HCOO adsorbed on Ru(0001) precovered with 1.3 chd per nm², 1.59 nm² cell, chd: 1,3-cyclohexadiene; rev-vdW-DF2 (remark: the search may have missed a lower arrangement of the layer); nearest surface Ru distance from adsorbate O: 2.13 Å; longest O-C bond length in the adsorbate: 1.27 Å; d_C–H of the adsorbed species: 1.11 Å